Computed values

[r²SCAN + SOC] X2-Y₂SiO₅: spin splitting of the valence band = 0.00 meV, spin-splitting parameter α of the valence band = 0.00 eV Å, spin splitting ΔCB = 0.00 meV, spin-splitting parameter α of the conduction band = 0.00 eV Å
[r²SCAN + SOC] BaSrZrS₄ (space group I4mm): spin splitting of the valence band = 0.00 meV, spin splitting ΔCB = 0.00 meV
[r²SCAN + SOC] Y2Pd2O5 (space group P42/m): spin splitting of the valence band = 0.00 meV, spin-splitting parameter α of the valence band = 0.00 eV Å, spin splitting ΔCB = 0.00 meV, spin-splitting parameter α of the conduction band = 0.00 eV Å
[r²SCAN + SOC] Pb8O5(AsO4)2 (space group C2/m): spin splitting of the valence band = 0.00 meV, spin-splitting parameter α of the valence band = 0.00 eV Å, spin splitting ΔCB = 0.00 meV, spin-splitting parameter α of the conduction band = 0.00 eV Å
[r²SCAN + SOC] Li8PdO6 (space group R-3): spin splitting of the valence band = 0.00 meV, spin-splitting parameter α of the valence band = 0.00 eV Å, spin splitting ΔCB = 0.00 meV, spin-splitting parameter α of the conduction band = 0.00 eV Å
[r²SCAN + SOC] SrMg₂MoN₄ (space group Pmn2₁): spin splitting of the valence band = 0.00 meV, spin splitting ΔCB = 0.00 meV
[r²SCAN + SOC] C28H38Cl2Cu2N2P2PtS2 (space group P-1): spin splitting of the valence band = 0.00 meV, spin-splitting parameter α of the valence band = 0.00 eV Å, spin splitting ΔCB = 0.00 meV, spin-splitting parameter α of the conduction band = 0.00 eV Å
[r²SCAN + SOC] GaTeSe₂ (space group P1): spin splitting of the valence band = 59 meV, spin splitting ΔCB = 15 meV, spin-splitting parameter α of the conduction band = 0.20 eV Å
[r²SCAN + SOC] SrWO₄ (space group P4/nbm): spin splitting of the valence band = 0.00 meV, spin-splitting parameter α of the valence band = 0.00 eV Å, spin splitting ΔCB = 0.00 meV, spin-splitting parameter α of the conduction band = 0.00 eV Å
[r²SCAN + SOC] LiCu₅Br₆ (space group P3m1): spin splitting of the valence band = 0.00 meV, spin splitting ΔCB = 0.00 meV
[r²SCAN + SOC] ABW-type LiZnPO₄·H₂O: spin splitting of the valence band = 5 meV, spin-splitting parameter α of the valence band = 0.12 eV Å, spin splitting ΔCB = 0.00 meV
[r²SCAN + SOC] Sr₃Lu₄O₉ (space group R32): spin splitting of the valence band = 0.00 meV, spin splitting ΔCB = 0.00 meV
[r²SCAN + SOC] Bi3ScMo2O12 (space group C2/c): spin splitting of the valence band = 0.00 meV, spin-splitting parameter α of the valence band = 0.00 eV Å, spin splitting ΔCB = 0.00 meV, spin-splitting parameter α of the conduction band = 0.00 eV Å
[r²SCAN + SOC] C7H12Cl6N6O6 (space group C2): spin splitting of the valence band = 0.00 meV, spin splitting ΔCB = 2 meV
[r²SCAN + SOC] NaTlCd₂O₄ (space group I4/mmm): spin splitting of the valence band = 0.00 meV, spin-splitting parameter α of the valence band = 0.00 eV Å, spin splitting ΔCB = 0.00 meV, spin-splitting parameter α of the conduction band = 0.00 eV Å
[r²SCAN + SOC] ReTeSCl4 (space group I-4): spin splitting of the valence band = 15 meV, spin-splitting parameter α of the valence band = 0.08 eV Å, spin splitting ΔCB = 8 meV
[r²SCAN + SOC] RaSr₂As₂ (space group P-3m1): spin splitting of the valence band = 0.00 meV, spin-splitting parameter α of the valence band = 0.00 eV Å, spin splitting ΔCB = 0.00 meV, spin-splitting parameter α of the conduction band = 0.00 eV Å
[r²SCAN + SOC] K₃NbTe₂S₂ (space group Fmm2): spin splitting of the valence band = 6 meV, spin-splitting parameter α of the valence band = 0.06 eV Å, spin splitting ΔCB = 0.00 meV, spin-splitting parameter α of the conduction band = 0.11 eV Å
[r²SCAN + SOC] KAgY₂F₈ (space group Pmmm): spin splitting of the valence band = 0.00 meV, spin-splitting parameter α of the valence band = 0.00 eV Å, spin splitting ΔCB = 0.00 meV, spin-splitting parameter α of the conduction band = 0.00 eV Å
[r²SCAN + SOC] AlAsO4 (space group P3121): spin splitting of the valence band = 0.00 meV, spin splitting ΔCB = 0.00 meV
[r²SCAN + SOC] ScIn(BO₃)₂ (space group R-3): spin splitting of the valence band = 0.00 meV, spin-splitting parameter α of the valence band = 0.00 eV Å, spin splitting ΔCB = 0.00 meV, spin-splitting parameter α of the conduction band = 0.00 eV Å
[r²SCAN + SOC] KHCO3 (space group P21/c): spin splitting of the valence band = 0.00 meV, spin-splitting parameter α of the valence band = 0.00 eV Å, spin splitting ΔCB = 0.00 meV, spin-splitting parameter α of the conduction band = 0.00 eV Å
[r²SCAN + SOC] CaSc2Se4 (space group P2/m): spin splitting of the valence band = 0.00 meV, spin-splitting parameter α of the valence band = 0.00 eV Å, spin splitting ΔCB = 0.00 meV, spin-splitting parameter α of the conduction band = 0.00 eV Å
[r²SCAN + SOC] C7H7ClCuN (space group P21/c): spin splitting of the valence band = 0.00 meV, spin-splitting parameter α of the valence band = 0.00 eV Å, spin splitting ΔCB = 0.00 meV, spin-splitting parameter α of the conduction band = 0.00 eV Å
[r²SCAN + SOC] Cs₃AgCr₂O₈ (space group P-3m1): spin splitting of the valence band = 0.00 meV, spin-splitting parameter α of the valence band = 0.00 eV Å, spin splitting ΔCB = 0.00 meV, spin-splitting parameter α of the conduction band = 0.00 eV Å
[r²SCAN + SOC] C7H12AgN5S3 (space group P-1): spin splitting of the valence band = 0.00 meV, spin-splitting parameter α of the valence band = 0.00 eV Å, spin splitting ΔCB = 0.00 meV, spin-splitting parameter α of the conduction band = 0.00 eV Å
[r²SCAN + SOC] InSb₂Se₄Br (space group C2/m): spin splitting of the valence band = 0.00 meV, spin-splitting parameter α of the valence band = 0.00 eV Å, spin splitting ΔCB = 0.00 meV, spin-splitting parameter α of the conduction band = 0.00 eV Å
[r²SCAN + SOC] Na₃Fe(NH₃)(CN)₅·7H₂O (space group P-1): spin splitting of the valence band = 0.00 meV, spin-splitting parameter α of the valence band = 0.00 eV Å, spin splitting ΔCB = 0.00 meV, spin-splitting parameter α of the conduction band = 0.00 eV Å
[r²SCAN + SOC] KGaTe₂ (space group C2/c): spin splitting of the valence band = 0.00 meV, spin-splitting parameter α of the valence band = 0.00 eV Å, spin splitting ΔCB = 0.00 meV, spin-splitting parameter α of the conduction band = 0.00 eV Å
[r²SCAN + SOC] LiBaBiS₃ (space group P2₁/m): spin splitting of the valence band = 0.00 meV, spin-splitting parameter α of the valence band = 0.00 eV Å, spin splitting ΔCB = 0.00 meV, spin-splitting parameter α of the conduction band = 0.00 eV Å
[r²SCAN + SOC] K₈As₂Te (space group Immm): spin splitting of the valence band = 0.00 meV, spin-splitting parameter α of the valence band = 0.00 eV Å, spin splitting ΔCB = 0.00 meV, spin-splitting parameter α of the conduction band = 0.00 eV Å
[r²SCAN + SOC] C₁₅H₁₈O₃ (space group C2): spin splitting of the valence band = 0.00 meV, spin splitting ΔCB = 0.00 meV